| Crystal | Case | Theory | Remark | O K-edge XAS peak cross-section (1st of 2 peaks) [Mb] | X-ray absorption cross-section σ at the 2nd of 2 O K-edge peaks [Mb] |
|---|---|---|---|---|---|
| amorphous indium zinc oxide with an atomic In:Zn ratio of 1:1 | O atom (of a hydroxyl; neighbours In at 2.15 Å (which has 6 O), In at 2.16 Å (5 O), In at 2.64 Å (6 O); H at 0.970 Å; 0.97 Å from the defect) at interstitial H (charge +1; as a hydroxyl; nearest metals In at 2.5 Å, In at 2.6 Å, In at 2.9 Å, In at 3.2 Å and Zn at 3.2 Å), convolved with a 1 eV broadening function, energies calibrated on the observed peak of ZnO | r2SCAN with a full core hole | not checked against measurements; a learned potential made the glass; includes a lasting rearrangement of the glass | 1.79 | 0.71 |